Calculated properties

Within MACE-MPA-0 (machine-learned potential), the (010) surface plane of KMnF4 (potassium tetrafluoromanganate(III)) in P2_1/c, no. 14 (3.8 Å slab) is found to have a specific surface energy of 0.31 J/m².
The (11-20) surface of NaO in P63/mmc (3.7 Å film) was studied in DFT-r2SCAN, where its specific surface energy equals 0.67 J/m².
ZnAl3(010) in C2/m, no. 12 (7.0 Å slab) was studied in vdW-DF3-opt1 (remark: doubtful: it includes the strain energy of another functional's geometry), where its specific surface energy equals 1.02 J/m².
Within r²SCAN+D3(BJ), the (110) surface plane of Mg2V2O7 (magnesium pyrovanadate) in C2/m, no. 12 (10.1 Å slab) is found to have a specific surface energy of 0.81 J/m².